gas-phase electron-impact dissociative ionization FeCl2(CO) + e⁻ → Cl⁺ + FeCl(CO) + 2e⁻
functional: PBE0-D3(BJ)//ωB97X-D3(BJ)
remark: not checked against measurements
thermochemical threshold at 0 K: 16.49 eV

bare Mo(110) slab, O atom (bonded to H and C, and to 2 Mo of the surface) of intact adsorbed EtOH, θ = 0.89 nm⁻²
functional: PBEsol ΔSCF on r2SCAN+rVV10 geometries
remark: not checked against measurements
core-level O 1s binding-energy shift (relative to O bonded to H and C in gaseous EtOH, after adding the adsorbate-free surface's work function): -0.27 eV

Bi2Ir2O7 in Fd-3m, r2SCAN structure
functional: r2SCAN + Boltzmann transport with a constant mean free path
remark: this method missed its lab check
initial slope dρ_H/dB of the ordinary Hall resistivity at 295 K (negative if electron-like): 4.48 ×10⁻¹⁰ m³/C

hydroxylated (0001) surface of α-Al2O3 with a bridging OH density of 15.3 nm⁻², surface O atom (bonded to H and 2 Al, and to Hf of the adsorbate; donating 2 H bonds to O; level with the adsorbate-free surface's top heavy atom; one of 2 alike) beside the adsorbed product of the step O-H* + HfCl4 → O-HfCl3* + HCl, θ = 0.73 nm⁻²
functional: r2SCAN+rVV10
remark: the product may have lower forms
r(O-H): 0.98 Å
shortest O–Al bond: 1.86 Å
longest O-Al bond distance: 2.08 Å
r(O_surf–Hf_ads): 2.25 Å
r(H···O) of the shortest donated H-bond: 2.01 Å

gas-phase ion-pair formation e⁻ + PCl2(NHMe) → PCl2⁻ + NHMe⁺ (rearranged) + e⁻
functional: r2SCAN-D4//ωB97X-D3(BJ)
remark: not checked against measurements
thermochemical threshold at 0 K: 7.80 eV

anatase TiO2 in I41/amd, substitutional vanadium impurity at the Ti site, defect charge of +1
functional: r²SCAN
remark: such values missed their lab check, which had only other elements
initial-state Ti 2p core-level binding energy shift relative to the pristine crystal for an atom 3.0 Å from the defect center: 0.12 eV
initial-state Ti 2p core-level binding-energy shift relative to the perfect crystal, averaged over 3 atoms 3.1 Å from the defect center: 0.09 eV
initial-state Ti 2p core-level binding-energy shift relative to the perfect crystal, averaged over 3 atoms 3.8 Å from the defect center: 0.10 eV

amorphous InGaZnO_x (In/Ga/Zn molar ratio 3/1/2), Zn atom (bonded to 4 O at 1.97 to 2.04 Å), melt-quench model no. 3, without defects
functional: HSE06 on r2SCAN geometries
remark: such values missed their lab check; a learned potential made the glass
electric quadrupole interaction constant C_Q(⁶⁷Zn): 13.7 MHz

non-crystalline SiO2 carrying 4.1 Si-CH3 terminations per nm² of surface, reacted SiCl4 (split into Cl3Si (on O) and Cl (on Si)), θ = 0.69 nm⁻²
functional: r2SCAN on r2SCAN+rVV10 geometries
remark: one small patch, and a learned potential made the glass; other products may be lower
vacuum level with the adsorbate relative to that of the adsorbate-free surface: 0.18 eV

H-terminated Si0.5Ge0.5(100)-(2×1) (one H per dimer atom), Cl atom (bonded to Ge of the surface) of reacted Cl2 (split into Cl (on Ge) and Cl (on Si)), θ = 0.82 nm⁻²
functional: r2SCAN+rVV10
remark: one random arrangement of the alloy; other products may be lower
bond length between adsorbate Cl and surface Ge: 2.18 Å
height above the topmost non-hydrogen atom of the adsorbate-free surface: 2.1 Å

amorphous Ga2O3, O vacancy holding one H (charge 0; as H on metal; the missing O was bonded to 3 Ga; nearest metals Ga at 1.8 Å, Ga at 2.0 Å, Ga at 2.6 Å, Ga at 2.7 Å and Ga at 3.0 Å)
functional: HSE06
remark: not checked against measurements; a learned potential made the glass; it may ionize in a larger cell
energy measured from the midpoint of the two neighbouring charge states' energies (never thermodynamically stable if positive): 0.71 eV

Mg–Xe pair (neutral atoms, isolated), zero of energy at infinitely separated atoms, lowest electronic state obtained
functional: scalar-relativistic ωB97M-V
remark: not checked against measurements
pair interaction energy at an interatomic distance of 1.8 Å: 9.609 eV
pair interaction energy at an interatomic distance of 2 Å: 5.351 eV
pair interaction energy at an interatomic distance of 2.2 Å: 3.102 eV
pair interaction energy at an interatomic distance of 2.4 Å: 1.866 eV
pair interaction energy at an interatomic distance of 2.6 Å: 1.147 eV
pair interaction energy at an interatomic distance of 2.8 Å: 0.705 eV

reaction Ru(OAc)2(g) + e⁻ → Ru(OAc)(g) + OAc⁻(g)
functional: B2GP-PLYP-D3(BJ)//ωB97X-D3(BJ)
remark: not checked against measurements
thermochemical threshold at 0 K: 1.33 eV